PBEsol run on Ni vacancy on Al/Ni-terminated D513 Ni2Al3(01-11), bulk-truncated surface, most stable termination (remark: the same calculation in r2SCAN missed its lab check on pure metals' adatoms; this ideal face wouldn't be stable in equilibrium) finished: hopping barrier along [100] = 1.97 eV
LAK on r2SCAN geometries run on amorphous indium gallium zinc oxide with an atomic ratio of In:Ga:Zn = 3:1:1, O atom (bonded to 2 In and 1 Ga; 2.79 Å from the defect) at an O vacancy holding one H (charge +1; as H on metal; the missing O was bonded to 3 In and 1 Ga; nearest metals Ga at 2.0 Å, In at 2.3 Å, In at 2.4 Å, In at 2.5 Å and In at 2.9 Å) (remark: such values missed their lab check; a learned potential made the glass) finished: oxygen-17 quadrupolar coupling C_Q = 4.09 MHz